Computed values

Calculations on Pd substituting for Ag in hcp Ag (P63/mmc) (1 in 36) with PBEsol (remark: doubtful) yield a substitution energy of -0.12 eV.

With r2SCAN+rVV10, we obtain for a substitutional Mn impurity at the Ti site in CuMoTiZr (F-43m, no. 216) (site fraction 1/8) (remark: doubtful) a substitution energy of 0.66 eV.

Calculations on a substitutional Mo impurity at the Ge site in magnesium germanium arsenide (I-42d, no. 122) (site fraction 1/8) with LAK (remark: doubtful: it includes the strain energy of another functional's geometry) yield a substitution energy of 1.51 eV.

With PBEsol, we obtain for a substitutional Pt impurity at the Pd site in a sheet of FeO₆Pd₂ (site fraction 1/8) (remark: doubtful) a substitution energy of -0.31 eV.

With PBEsol, we obtain for a substitutional As impurity at the Te site in Ag₃Te₄V (P-43m, no. 215) (site fraction 1/16) (remark: doubtful) a substitution energy of 0.76 eV.

With PET-OMat-S (machine-learned potential), we obtain for a substitutional Au impurity at the Pd site (next to 6 Ag, 2 In and 3 Ni) in AgIn₂NiPd (P3m1, no. 156) (site fraction 1/6) a substitution energy of 0.19 eV.

With TM, we obtain for a substitutional Mo impurity at the Nb site in Nb₃S₄ (P6₃/m, no. 176) (site fraction 1/12) (remark: doubtful: it includes the strain energy of another functional's geometry) a substitution energy of 0.92 eV.

Calculations on Ni substituting for Nb in 1T-NbS2 (P-3m1) (1 in 9) with r2SCAN+rVV10 yield a substitution energy of 3.00 eV.

Calculations on a substitutional Cd impurity at the In site (site 2 of 4) in Au₃BiIn₄Sn (P3m1, no. 156) (site fraction 1/16) with PBEsol yield a substitution energy of 0.08 eV.

With MS1, we obtain for a substitutional In impurity at the Si site in C₄Hf₂SiZr (P3m1, no. 156) (site fraction 1/4) (remark: doubtful: it includes the strain energy of another functional's geometry) a substitution energy of 1.53 eV.

With PET-OMat-S (machine-learned potential), we obtain for a substitutional Mn impurity at the Nb site in NbSi₂Ta₂ (P4/mbm, no. 127) (site fraction 1/6) a substitution energy of 0.78 eV.

Calculations on Ag substituting for Zn (site 1 of 4) in Ti3NbZn8 (P3m1) (1 in 24) with PBEsol yield a substitution energy of 0.58 eV.

Calculations on Ta substituting for Ti (site 2 of 3) in Ti5Pd (Cmmm) (1 in 20) with PBEsol yield a substitution energy of 0.23 eV.

With PET-OMat-S (machine-learned potential), we obtain for Li substituting for Ag in AgGa2Se4 (P-42m) (1 in 4) a substitution energy of -1.54 eV.

With AM05, we obtain for a substitutional Sn impurity at the As site (site 1 of 2) in Al₂As₃In₂P (Amm2, no. 38) (site fraction 1/12) (remark: doubtful: it includes the strain energy of another functional's geometry) a substitution energy of 1.88 eV.

Calculations on a substitutional In impurity at the Ga site in GaSiSr (P-6m2, no. 187) (site fraction 1/8) with PET-MAD-S 1.6 (machine-learned potential) yield a substitution energy of 0.53 eV.

Calculations on Ca substituting for K (9-fold site) in KInBr3 (P-3) (1 in 8) with r²SCAN yield a substitution energy of -0.09 eV.

Calculations on In substituting for Ga in YRhGa (Pnma) (1 in 8) with PBEsol yield a substitution energy of 0.55 eV.

With HSE06, we obtain for a substitutional Ca impurity at the Ba site in Ba₂LaPd₄Sn₃ (C222, no. 21) (site fraction 1/6) a substitution energy of 0.19 eV.

Calculations on a substitutional Au impurity at the Cu site in Cu₄InMg (F-43m, no. 216) (site fraction 1/16) with PBEsol yield a substitution energy of -0.31 eV.

With HSE06, we obtain for a substitutional Se impurity at the N site (next to 2 Ti and 2 Zr) in N₄Ti₂Zr (Cmcm, no. 63) (site fraction 1/24) (remark: doubtful: it includes the strain energy of another functional's geometry) a substitution energy of 2.19 eV.

Calculations on a substitutional As impurity at the S site (next to 2 In, 3 Na and 1 Tl) in InNa₂S₄Tl (P2/m, no. 10) (site fraction 1/16) with SG4 yield a substitution energy of 2.31 eV.

Calculations on Cl substituting for S (site 3 of 7) in Hf2Zr2S7Te (Pm) (1 in 14) with r2SCAN+D3(BJ) yield a substitution energy of -0.05 eV.

With PBEsol, we obtain for a substitutional Cd impurity at the Fe site in cubic perovskite BaFeO₃ (site fraction 1/7) a substitution energy of 1.35 eV.

Calculations on a substitutional B impurity at the N site (3-fold site) in h-ditungsten trinitride (site fraction 1/24) with HSE06 (remark: doubtful: it includes the strain energy of another functional's geometry) yield a substitution energy of -5.36 eV.

Calculations on Sb substituting for As in LaRhAsO (P4/nmm) (1 in 8) with PBEsol yield a substitution energy of 0.54 eV.

Calculations on a substitutional Ga impurity at the Ti site in barium orthotitanate (P2₁/c, no. 14) (site fraction 1/4) with HSE06 yield a substitution energy of 6.40 eV.

With PBEsol, we obtain for a substitutional Sb impurity at the Ge site in Fe₁₃Ge₃ (Pm-3m, no. 221) (site fraction 1/6) a substitution energy of 0.99 eV.

Calculations on a substitutional Ag impurity at the Zn site in CaRhZn (C2/m, no. 12) (site fraction 1/12) with r²SCAN yield a substitution energy of 0.49 eV.

With r2SCAN+rVV10, we obtain for Fe substituting for Si in Cr3Si (Pm-3n) (1 in 8) a substitution energy of 2.13 eV.

Calculations on a substitutional S impurity at the Te site in Sb₂Se₂Te (R3m, no. 160) (site fraction 1/7) with MS1 (remark: doubtful: it includes the strain energy of another functional's geometry) yield a substitution energy of -0.01 eV.

Calculations on Cu substituting for Ru in Ru2NiB2 (P4/mbm) (1 in 16) with PBEsol yield a substitution energy of 0.79 eV.